Calculated properties

Q: What does r2SCAN meta-GGA give for EuBi2O4Cl (space group #123)?
A: The magnitude of the Eu spin magnetic moment with spin-orbit coupling is 5.97 μB.

Task: estimate the r²SCAN+U+rVV10 result for HfVI6 (space group #162).
Answer: magnitude of the V spin magnetic moment with spin-orbit coupling 2.60 μB

Q: What does r²SCAN+U give for TaMoO5 (space group #15)?
A: The magnitude of the Mo spin magnetic moment with spin-orbit coupling is 0.54 μB and the net spin moment with SOC is 1.00 μB per formula unit.

Task: estimate the r2SCAN meta-GGA result for Rb2Nb(IO3)6 (space group #148).
Answer: magnitude of the Nb spin magnetic moment with spin-orbit coupling 0.41 μB and net spin moment with SOC 0.99 μB per formula unit

Q: What does r2SCAN meta-GGA give for Ag2Co2US6 (space group C2/m)?
A: The magnitude of the Co spin magnetic moment with spin-orbit coupling is 0.48 μB, the magnitude of the U spin magnetic moment with spin-orbit coupling is 1.32 μB and the net spin moment with SOC is 1.93 μB per formula unit.

Q: What does r2SCAN meta-GGA give for Gd2Ir2Cu (space group #71)?
A: The magnitude of the Gd spin magnetic moment with spin-orbit coupling is 7.04 μB and the net spin moment with SOC is 14.35 μB per formula unit.

Task: estimate the r²SCAN+U+rVV10 result for Tl2CrBr4 (space group #139).
Answer: magnitude of the Cr spin magnetic moment with spin-orbit coupling 3.63 μB and net spin moment with SOC 4.00 μB per formula unit

Task: estimate the r²SCAN+rVV10 result for RbNp2Cl7 (space group #65).
Answer: magnitude of the Np spin magnetic moment with spin-orbit coupling 3.54 μB and net spin moment with SOC 7.74 μB per formula unit

Q: What does r2SCAN meta-GGA give for CaHfRuO6 (space group #163)?
A: The magnitude of the Ru spin magnetic moment with spin-orbit coupling is 1.13 μB and the net spin moment with SOC is 1.99 μB per formula unit.

Task: estimate the r²SCAN+U result for Rb2TlNi2F7 (space group I4/mmm).
Answer: magnitude of the Ni spin magnetic moment with spin-orbit coupling 1.74 μB

Q: What does r2SCAN meta-GGA give for Hf3MnPt12 (space group #123)?
A: The magnitude of the Mn spin magnetic moment with spin-orbit coupling is 4.22 μB and the net spin moment with SOC is 4.95 μB per formula unit.

Task: estimate the r²SCAN+rVV10 result for Na3Y3NpSe8 (space group R-3m).
Answer: magnitude of the Np spin magnetic moment with spin-orbit coupling 2.89 μB

Task: estimate the r2SCAN meta-GGA result for KMoTeO6 (space group #163).
Answer: magnitude of the Mo spin magnetic moment with spin-orbit coupling 0.43 μB

Task: estimate the r2SCAN meta-GGA result for Ca2RhSnO6 (space group #14).
Answer: magnitude of the Rh spin magnetic moment with spin-orbit coupling 0.49 μB

Task: estimate the r2SCAN meta-GGA result for BiAlCrO6 (space group #102).
Answer: magnitude of the Cr spin magnetic moment with spin-orbit coupling 1.67 μB

Task: estimate the r²SCAN+U result for BaHgNiF6 (space group #163).
Answer: magnitude of the Ni spin magnetic moment with spin-orbit coupling 1.75 μB and net spin moment with SOC 2.00 μB per formula unit